Crystal; Symmetry; System; Functional; Remark; Result
non-crystalline Si4O5N2; -; reaction Si-O + HCl → Si-Cl + H-O of one molecule with one Si-O bond, one representative site, d(Si–O) = 1.64 Å, ∠Si–O–Si = 117°, attacked Si bound to 3 O + 1 N, leaving O to 2 Si; transition-state theory on r²SCAN+rVV10; "not checked against measurements; a learned potential made the glass; no tunnelling or back reaction"; "log10 of the frequency factor in s⁻¹ at 25 °C, zero-point term included 12.6; log10(k/s⁻¹) at 400 °C, with the molecule already next to the bond 5.4; lg r at 400 °C (reaction frequency r per bond in s⁻¹, gas uptake equilibrated at 1 bar) -8.9; log10 of the frequency factor in s⁻¹ at 400 °C, zero-point term included 12.3; log10(k/s⁻¹) at 900 °C, with the molecule already next to the bond 8.2; lg r at 900 °C (reaction frequency r per bond in s⁻¹, gas uptake equilibrated at 1 bar) -3.0"
elementary step AlI3* → AlI2* + I* on RhAl(110) (Al/Rh termination, Cl precoverage 5.9 nm⁻²); -; lateral cell area: 1.01 nm²; harmonic transition-state theory on optB88-vdW//rev-vdW-DF2; "the same calculation in rev-vdW-DF2 missed its lab check on clean surfaces' barriers; an adsorbate has partly split; a ligand has nearly left the adsorbed molecule; the saddle has no imaginary mode on a rigid slab; may be too fast, as any rise to the separated fragments isn't counted"; "lg(k_fwd/s⁻¹) at 200 °C 8.8; lg(k_fwd/s⁻¹) at 300 °C 9.5; lg(k_fwd/s⁻¹) at 400 °C 9.9"
hydroxylated (0001) slab of hexagonal La2O3 (OH coverage: 10.0 nm⁻²); -; "surface O atom (bonded to 3 La, and to Zr of the adsorbate; 0.3 Å below the adsorbate-free surface's top heavy atom) beside the adsorbed product of the step O-Zr(NEtMe)3* + H2O → O-Zr(NEtMe)2(OH)* + HNEtMe (earlier: Zr(NEtMe)4 binds at O-H and loses NEtMe as HNEtMe), adsorbate coverage of 0.83 per nm²"; HSE06 ΔSCF on r²SCAN+rVV10 geometries; "its lab check passed, but had no case like this; one of several forms of this termination; the surface is metastable, as it has a lower form; the substrate's O line converged slowly; the product may have lower forms; a little less sure, as it converged slowly"; binding energy offset of the oxygen 1s photoemission peak from the substrate's own peak 1.12 eV
CF3CHO adsorbed on Ir(100); -; -; rev-vdW-DF2; -; "shortest adsorbate-to-substrate O–Ir bond distance 2.13 Å; shortest adsorbate-to-substrate C–Ir bond distance 2.11 Å; shortest adsorbate-to-substrate H–Ir bond distance 1.81 Å; r(O–C) within the adsorbate 1.42 Å; r(C–H) within the adsorbate 1.23 Å; adsorbate C–C bond length 1.55 Å"
Ru(0001)-p(2×2)-O (θ = 1/4, hcp sites); -; "C atom (in C2H5Zn; bonded to 3 H and C) of reacted ZnEt2 (split into C2H5Zn (on Ru) and C2H5 (on Ru)), adsorbate coverage of 0.57 per nm²"; r²SCAN on r²SCAN+rVV10 geometries; other products may be lower; "Bader atomic charge q(C) in the electronic ground state 0.01 e; Bader charge on C in the core-hole state, including the charge of the hole -1.08 e; adsorbate Bader electron gain in the core-hole state (overstates charge transfer) 0.42"
polar orthorhombic HfO2; Pca21; H–O complex (H(i)–O(i)), charge -3, C1 symmetry, local vibrational mode: the 4th highest of 4, mostly of atoms other than the defect's H and O; r²SCAN; may lie within the host's longitudinal optical band; "mode KE fraction on one nearby O 0.45; fractional contribution to the kinetic energy of the mode from one oxygen atom located 2.30 Å from the defect oxygen 0.14; KE(defect O)/KE(mode) 0.09; fractional contribution to the kinetic energy of the mode from one oxygen atom located 2.36 Å from the defect oxygen 0.03"
substrate-free Hf0.5Zr0.5O2 film 6 cation layers thick, cut parallel to the (001) plane of the monoclinic P21/c crystal; -; Hf and Zr in alternate planes, 2×1 cell, bare, doped with 1 Ti for Hf per 53 Å² cell, dopants in the outermost cation layer at the face with the lower vacuum level before doping; one-shot HSE06 on r²SCAN+rVV10 orbitals and geometries; "not checked against measurements; includes a lasting rearrangement of the host; the k-mesh can miss a band edge"; "IP at the higher-vacuum-level face (pre-doping) 8.34 eV; E_vac − E_VBM at the face with the lower vacuum level before doping 8.22 eV; χ at the face whose vacuum level was higher before doping 3.33 eV; EA of the face with the lower vacuum level before doping 3.21 eV; calculated energy band gap (counting any surface states) 5.0 eV"
alpha-quartz SiO2; P3221; Ga–Ge complex (Ga(Si)–Ge(Si)), charge 0, spin 1/2, about C1 symmetry, nucleus: Si with 4 O at 1.59 to 1.62 Å, 3.52 Å from the atom with the most spin; r²SCAN on HSE06 geometries; "HSE06, which gave the structure, may spread the hole too far; the isotropic part lacks core polarization"; "isotropic ²⁹Si hyperfine parameter A_iso 2.20 MHz; anisotropic part b of the silicon-29 hyperfine interaction (where A∥ = a + 2b) -0.27 MHz"